r2SCAN+rVV10 gives Pm-3m PrCd(110) on R-3m KNdTe2(10-14) (remark: this method failed a lab check: work of separation) an ideal work of separation of 0.818 J m⁻².
r2SCAN+rVV10 gives Pm-3m KZnF3(100) on Fd-3m Si(110), fit 2 an ideal work of separation of 1.11 J m⁻², a smallest cross-interface atomic separation of 1.64 angstrom and an interface dipole of 0.170 eV.
r2SCAN+rVV10 predicts that the Zr (10-11)/Ti5Si3 (10-10) interface has an ideal work of separation of 4.03 J m⁻², a smallest cross-interface atomic separation of 2.72 angstrom and a Φ(Zr) − Φ(Ti5Si3) of 0.290 eV.
r2SCAN+rVV10 gives the CdCN2 (01-12)/MgF2 (101) interface an ideal work of separation of 0.504 J m⁻², a smallest cross-interface atomic separation of 2.28 angstrom and an interface dipole of -0.659 eV.